[r²SCAN] In4Al2B2Sb3As5 (space group Amm2): volume = 25 Å³/atom